DFT results

r²SCAN predicts that BaZrWO6 (space group P-31c) has an electronic permittivity of 3.83, an ionic permittivity of 13.7, a refractive index of 1.96, a birefringence of 0.253, a reflectance below the gap of 0.105 and an electronic polarisability of 16.6 Å³ per formula unit.